BaSrIn in F-43m, cubic was studied in PET-MAD-S 1.6 (machine-learned potential), where its polycrystalline shear modulus in the Voigt-Reuss-Hill approximation equals 10.03 GPa, its VRH-averaged elastic modulus E equals 24.80 GPa, its elastic stiffness coefficient c11 equals 36.17 GPa, its elastic stiffness coefficient c12 equals 5.44 GPa, its elastic stiffness coefficient c44 equals 7.49 GPa and its Poisson's ratio ν_H in the Hill approximation equals 0.236.
Ta4Mo3 in P6/mmm, hexagonal was studied in SevenNet-l3i5 (machine-learned potential), where its polycrystalline shear modulus in the Voigt-Reuss-Hill approximation equals 43.39 GPa, its VRH-averaged elastic modulus E equals 122.5 GPa, its elastic stiffness coefficient c11 equals 309.4 GPa, its elastic stiffness coefficient c12 equals 227.0 GPa, its elastic stiffness coefficient c13 equals 180.0 GPa and its elastic stiffness coefficient c33 equals 289.9 GPa.